Calculated properties

Task: estimate the DFT-HSE06 result for a neutral sulfur antisite on the tin site (S_Sn) in a sheet of SnS₂ (36-atom host supercell).
Answer: calculated widest band gap in the vicinity of the Fermi level 2.120 eV and calculated E_gap (HOMO-LUMO) 2.120 eV

Task: estimate the DFT-PBE result for the (101̄0) facet of wurtzite GaP (slab thickness = 13.5 Å).
Answer: ionisation energy 5.24 eV
In the lab, GaP (F-43m) shows an ionisation energy of 6.05 eV.